- gaseous MoF5(SMe), name: pentafluoro(methanethiolato)molybdenum: ωB97X-D3(BJ) maximum bond angle θ(F-Mo-S) 165 °